InGaZnO4 with an amorphous structure, Zn atom (bonded to 4 O; 3.67 Å from the defect) at an O vacancy holding one H (charge +1; as H on metal; the missing O was bonded to 2 In and 2 Zn; nearest metals Zn at 1.9 Å, In at 2.0 Å, In at 2.4 Å, Zn at 2.5 Å and Zn at 3.8 Å) by LAK on r2SCAN geometries (remark: such values missed their lab check; a learned potential made the glass) => QCC C_Q for Zn-67 31.0 MHz